Simulation summary

PBEsol+U gives CuBa2O3 (Immm, orthorhombic) an ωLO,max of 521 cm⁻¹. r²SCAN and HSE06 predicts that herbertsmithite (Cu3ZnO6H6Cl2) has an ωLO,max of 3541 cm⁻¹. r2SCAN gives hexagonal Al2SrO4 (P6_3, hexagonal) an ωLO,max of 935 cm⁻¹. r2SCAN predicts that dehydrated K-natrolite (Al2K2Si3O10) has an ωLO,max of 1141 cm⁻¹. r2SCAN gives Na2HPO4·H2O (P-1, triclinic) an ωLO,max of 3518 cm⁻¹. PBEsol+U predicts that NiF3 (R-3, rhombohedral) has an ωLO,max of 655 cm⁻¹. r²SCAN and r²SCAN+rVV10 gives ZrBaS3 (Pm-3m, cubic) an ωLO,max of 435 cm⁻¹. r2SCAN predicts that TaRhSn (F-43m) has an ωLO,max of 260 cm⁻¹. r2SCAN gives Al4CdP4Se (R3m, rhombohedral) an ωLO,max of 480 cm⁻¹. r²SCAN+U and HSE06 gives CoK2O2 (P2_1/c, monoclinic) an ωLO,max of 752 cm⁻¹. r2SCAN predicts that AgCuAl2S4 (I-42m) has an ωLO,max of 495 cm⁻¹. r2SCAN gives Zn3Se2S (Cc) an ωLO,max of 323 cm⁻¹. r²SCAN+U and HSE06 gives TaVO4 (C2/m) an ωLO,max of 993 cm⁻¹. r²SCAN and r²SCAN+rVV10 gives SnSO4 (P-1, triclinic) an ωLO,max of 1252 cm⁻¹. r²SCAN and r²SCAN+rVV10 gives C12H10Cl2HgN2O4 (P-1, triclinic) an ωLO,max of 3193 cm⁻¹. r2SCAN gives InLa2SbO7 (Imma, orthorhombic) an ωLO,max of 688 cm⁻¹.